Computed values

Q: What does SG4 give for monoclinic C4Cl2F6Te [C2/c, #15] (remark: doubtful)?
A: The hole effective mass (harmonic mean over directions) is 2.978 m₀.

Task: estimate the rev-vdW-DF2 result for trigonal SnZnSSe [P3m1, #156] ((0001) biaxial strain, ε = +1%).
Answer: hole effective mass (harmonic mean over directions) 0.371 m₀, strain energy per atom 1.431 meV/atom and mean in-plane stress σ∥ (positive = tensile) 0.962 GPa

Task: estimate the r2SCAN result for tetragonal MgAg2SnSe4 [I-4, #82].
Answer: hole effective mass (harmonic mean over directions) 0.313 m₀

Q: What does r2SCAN give for tetragonal Ba2AgCuTe2F2 [P-4m2, #115]?
A: The hole effective mass (harmonic mean over directions) is 0.584 m₀.

Task: estimate the r2SCAN result for trigonal KZnCoH6 [P312, #149] (P = 20 GPa) (remark: doubtful: the gap is so narrow that the bands may be inverted).
Answer: hole effective mass (harmonic mean over directions) 0.766 m₀

Task: estimate the r2SCAN result for trigonal SiC [P3m1, #156] (uniaxially strained by +1% along [1-100]).
Answer: hole effective mass (harmonic mean over directions) 0.635 m₀, median photon energy of the optical transitions 7.954 eV, strain energy per atom 1.567 meV/atom and uniaxial stress (tension positive) 4.940 GPa
When unstrained SiC (alpha, wurtzite, P63mc) is measured, the hole mass is 1 m_e (300 K).

Task: estimate the SCAN result for rhombohedral Be2Mg3Se2Te3 [R3m, #160].
Answer: hole effective mass (harmonic mean over directions) 0.487 m₀

Q: What does SCAN+rVV10 give for rhombohedral C3H12InN [R3m, #160] (remark: doubtful: it relaxed to a cell whose proportions differ from the given one's by over 8%)?
A: The hole effective mass (harmonic mean over directions) is 1.716 m₀.